Calculations on Pd6SnSbTe in I4mm with r²SCAN yield a Te-site Vzz of -7.71 ×10²¹ V/m² and an EFG asymmetry (Te) of 0.00.

Calculations on SrPd2Ag in R-3m with r²SCAN yield a Pd-site Vzz of -10.3 ×10²¹ V/m², an EFG asymmetry (Pd) of 0.29, a magnitude of the Pd quadrupole coupling constant of 165 MHz and a highest Pd NQR frequency of 48.6 MHz.

Calculations on Sc3RhPtGa3Ge in P-6 with r²SCAN yield a Sc-site Vzz of -1.03 ×10²¹ V/m², an EFG asymmetry (Sc) of 0.63, a magnitude of the Sc quadrupole coupling constant of 5.45 MHz, a highest Sc NQR frequency of 1.12 MHz, a Rh-site Vzz of 5.51 ×10²¹ V/m² and an EFG asymmetry (Rh) of 0.00.

With r²SCAN, we obtain for Sc2CoNiAl4 in Amm2 a Co-site Vzz of -1.52 ×10²¹ V/m², an EFG asymmetry (Co) of 0.54, a magnitude of the Co quadrupole coupling constant of 15.4 MHz, a highest Co NQR frequency of 3.20 MHz, a Ni-site Vzz of 1.68 ×10²¹ V/m² and an EFG asymmetry (Ni) of 0.89.

Calculations on Rb3K2CuSb2 in R-3m with r²SCAN+rVV10 yield a K-site Vzz of 0.98 ×10²¹ V/m², an EFG asymmetry (K) of 0.00, a magnitude of the K quadrupole coupling constant of 1.43 MHz, a highest K NQR frequency of 0.717 MHz, a Cu-site Vzz of -8.79 ×10²¹ V/m² and an EFG asymmetry (Cu) of 0.00.

With r²SCAN, we obtain for MgPd14Au in Amm2 a Mg-site Vzz of -0.24 ×10²¹ V/m², an EFG asymmetry (Mg) of 0.78, a magnitude of the Mg quadrupole coupling constant of 1.17 MHz and a highest Mg NQR frequency of 0.320 MHz.

Calculations on Mg4ZnIn4 in I4/mmm with r²SCAN yield a Mg-site Vzz of -0.08 ×10²¹ V/m², an EFG asymmetry (Mg) of 0.59, a magnitude of the Mg quadrupole coupling constant of 0.387 MHz, a highest Mg NQR frequency of 0.110 MHz, a Zn-site Vzz of -1.63 ×10²¹ V/m² and an EFG asymmetry (Zn) of 0.00.

Calculations on Cu3In3SiSe8 in P-4 with r²SCAN+rVV10 yield a Si-site Vzz of 0.55 ×10²¹ V/m² and an EFG asymmetry (Si) of 0.00.

With r²SCAN, we obtain for Sc3PTe2 in C2/m a P-site Vzz of -0.14 ×10²¹ V/m² and an EFG asymmetry (P) of 0.87.

With r²SCAN, we obtain for Nd3NiGaSe7 in P63 a Ni-site Vzz of 1.09 ×10²¹ V/m², an EFG asymmetry (Ni) of 0.01, a magnitude of the Ni quadrupole coupling constant of 4.27 MHz, a highest Ni NQR frequency of 2.14 MHz, a Ga-site Vzz of 0.96 ×10²¹ V/m² and an EFG asymmetry (Ga) of 0.00.

Calculations on Cu2CdMnS4 in I-42m with r²SCAN yield a Cu-site Vzz of -0.33 ×10²¹ V/m², an EFG asymmetry (Cu) of 0.00, a magnitude of the Cu quadrupole coupling constant of 1.77 MHz, a highest Cu NQR frequency of 0.885 MHz, a Cd-site Vzz of 1.21 ×10²¹ V/m² and an EFG asymmetry (Cd) of 0.00.

With r²SCAN, we obtain for Sr2Au3Sn6 in P-62m a Sr-site Vzz of -0.20 ×10²¹ V/m², an EFG asymmetry (Sr) of 0.00, a magnitude of the Sr quadrupole coupling constant of 1.48 MHz and a highest Sr NQR frequency of 0.247 MHz.

Calculations on NaAgCu2Se2 in P-3m1 with r²SCAN yield a Na-site Vzz of -0.03 ×10²¹ V/m², an Ag-site Vzz of -1.23 ×10²¹ V/m², an EFG asymmetry (Ag) of 0.00, a Cu-site Vzz of 7.45 ×10²¹ V/m², an EFG asymmetry (Cu) of 0.00 and a magnitude of the Cu quadrupole coupling constant of 39.6 MHz.

Calculations on ScFe2Ga in Pmma with r²SCAN yield a Sc-site Vzz of -2.36 ×10²¹ V/m², an EFG asymmetry (Sc) of 0.80, a magnitude of the Sc quadrupole coupling constant of 12.6 MHz, a highest Sc NQR frequency of 2.51 MHz, a Ga-site Vzz of 6.06 ×10²¹ V/m² and an EFG asymmetry (Ga) of 0.17.

With r²SCAN, we obtain for SrAu4Sn in F-43m a Sr-site Vzz of 0.00 ×10²¹ V/m² and a Sn-site Vzz of 0.00 ×10²¹ V/m².

Calculations on CaGa2O4 in Pbcm with r²SCAN yield a Ca-site Vzz of 2.26 ×10²¹ V/m², an EFG asymmetry (Ca) of 0.48, a magnitude of the Ca quadrupole coupling constant of 2.23 MHz, a highest Ca NQR frequency of 0.466 MHz, a Ga-site Vzz of 11.5 ×10²¹ V/m² and an EFG asymmetry (Ga) of 0.34.